First-principles data

Formula & Symmetry & Method & Calculated smallest direct gap [eV] \\
\hline
monoclinic InScGe₂O₇ & C2 & DFT (PBEsol) & 2.917 \\